Calculated properties

r2SCAN+U gives the (110) surface of NiMnO2F2 (space group P2/c) (ending in F over O) a theoretical band gap at the surface of 2.00 eV.

r²SCAN gives the (20-1) surface of ordered ZnSnAs0.5P1.5 (space group C2) (top layer a half layer of As, then Sn) a theoretical band gap at the surface of 0.78 eV.